When Sc2PdAl (Fm-3m) is calculated with DFT (r2SCAN), the net magnetic moment μ is 0.00 μB per atom. We ran DFT (r2SCAN) on Ta11IrSi24 (C2) and found that its net magnetic moment μ is 0.00 μB per atom. When Fe8Ni (R-3) is calculated with DFT (r2SCAN), the net magnetic moment μ is 2.48 μB per atom. When MnZr24W7N48 (Cm) is calculated with DFT (r2SCAN) (remark: the magnetic order is undecided), the net magnetic moment μ is 0.01 μB per atom. We ran DFT (r2SCAN) on GaInAg2Se4 (I-4, #82) and found that its net magnetic moment μ is 0.00 μB per atom. When Cs3TeF (Pm-3m, #221) is calculated with r2SCAN+rVV10, the net magnetic moment μ is 0.00 μB per atom. We ran DFT (r2SCAN) on SnMg2SiN4 (I-42m, #121) and found that its net magnetic moment μ is 0.00 μB per atom. We ran DFT (r2SCAN) on antiperovskite PbNd3N (Pm-3m, #221) (remark: 4f moments left out) and found that its net magnetic moment μ is 0.00 μB per atom. When RhZn7Hg24Se32 (I-42m, #121) is calculated with r2SCAN+rVV10, the net magnetic moment μ is 0.00 μB per atom. When Ga8Ag3Y3 (Immm, #71) is calculated with DFT (r2SCAN), the net magnetic moment μ is 0.00 μB per atom. We ran r2SCAN+rVV10 on Sc5GeTe4 (R-3m) and found that its net magnetic moment μ is 0.00 μB per atom. When Na2InBi2 (C2/m) is calculated with r2SCAN+rVV10, the net magnetic moment μ is 0.00 μB per atom. We ran DFT (r2SCAN) on Rh2KP2 (I4/mmm, #139) and found that its net magnetic moment μ is 0.00 μB per atom. When Rh12Ca2Sb7 (P-6, #174) is calculated with DFT (r2SCAN), the net magnetic moment μ is 0.00 μB per atom. When uzonite (As4S5) is calculated with r2SCAN+D4, the net magnetic moment μ is 0.00 μB per atom. When Nb8SnTi7Sb8O48 (P1, #1) is calculated with r2SCANh, the net magnetic moment μ is 0.00 μB per atom. We ran DFT (r2SCAN) on Ga3Ni12Hf (Im-3m, #229) and found that its net magnetic moment μ is 0.15 μB per atom. We ran DFT (r2SCAN) on Nb3Al2C (P4132) and found that its net magnetic moment μ is 0.00 μB per atom. We ran r2SCAN+rVV10 on Zr2CsI9 (P2/c, #13) and found that its net magnetic moment μ is 0.00 μB per atom. We ran DFT (r2SCAN) on GaBeTa (C2/m, #12) and found that its net magnetic moment μ is 0.00 μB per atom. When Cu16InGa15Te16S16 (P1) is calculated with HSEsol, the net magnetic moment μ is 0.00 μB per atom. We ran DFT (r2SCAN) on Mg4Cu (P4/mbm) and found that its net magnetic moment μ is 0.00 μB per atom. When AuGe15Te8Se8 (P1) is calculated with DFT (r2SCAN), the net magnetic moment μ is 0.00 μB per atom. When NaRh4Ge6 (I-42m) is calculated with DFT (r2SCAN), the net magnetic moment μ is 0.00 μB per atom. When BeIr5Sc2B2 (P4/mbm, #127) is calculated with DFT (r2SCAN), the net magnetic moment μ is 0.00 μB per atom. When ZnCu2GeSe2S2 (Pmn2_1, #31) is calculated with HSE06+D3, the net magnetic moment μ is 0.00 μB per atom. We ran DFT (r2SCAN) on BaYCuS3 (Cmcm) and found that its net magnetic moment μ is 0.00 μB per atom. We ran DFT (r2SCAN) on NiZr4O28P7 (P1, #1) (remark: the magnetic order is undecided) and found that its net magnetic moment μ is 0.12 μB per atom. We ran DFT (r2SCAN) on Hf3C2 (C2/m, #12) and found that its net magnetic moment μ is 0.00 μB per atom. When MoNCl3 (P-1) is calculated with r2SCAN+D4, the net magnetic moment μ is 0.00 μB per atom. We ran DFT (r2SCAN) on Pr2O2Te (I4/mmm) (remark: 4f moments left out) and found that its net magnetic moment μ is 0.00 μB per atom. We ran DFT (r2SCAN) on Zr15HfO32 (P1, #1) and found that its net magnetic moment μ is 0.00 μB per atom.